[r2SCAN] FeB-type TiSi (Pnma, No. 62), neutral Si-site vacancy, 32-atom cell: density of electronic states g(E) within roughly 0.4 eV on either side of the Fermi level = 0.530 states/eV per atom
[MACE-MPA-0 (machine-learned potential)] MgSnN2 (R3m): V/N = 14.6 Å^3/atom
[PBE] lonsdaleite-type Sn, (0001) facet, 7.6 Å film, hydrogen-capped (remark: doubtful: it includes the strain energy of another functional's geometry): excess energy per unit surface area vs. the bulk and free H2 molecules = 0.378 J/m²
[HSE06] CaGa2As2 (R-3m), (11-20) surface, 8.1 Å film: conduction band minimum below the vacuum level = 3.19 eV
[LDA] RbBr (Pm-3m, No. 221), (110) facet, 16.8 Å film: conduction band minimum below the vacuum level = 1.72 eV
[PBEsol] Sc2InGaO6 (P-3m1), neutral Ga-on-Sc antisite, 30-atom cell, from the pure elements: defect formation energy = 3.59 eV
[r2SCAN+D4] CuPt-ordered InGaSb2 (remark: doubtful: it includes the strain energy of another functional's geometry): ΔEf = -0.19 eV atom⁻¹
[WC] ZnSnO3 (C2/m, No. 12), (001) facet, 7.6 Å film (remark: doubtful: it includes the strain energy of another functional's geometry): surface formation energy = 0.96 J/m²
[LAK] V (Im-3m), neutral C interstitial, 32-atom cell: density of electronic states g(E) within roughly 0.4 eV on either side of the Fermi level = 1.324 states/eV per atom
[HSE06@PBE] CdZnSe2 (R3m, No. 160), (11-20) facet, 8.1 Å film: IP = 6.28 eV
[LDA] TiS2 (P-3m1, No. 164), two-dimensional crystal, 4 layers: cleavage energy Ecl = 0.42 J/m²
[PBE] Ni2B (I4/mcm): density of electronic states g(E) within roughly 0.2 eV on either side of the Fermi level = 0.629 states/eV per atom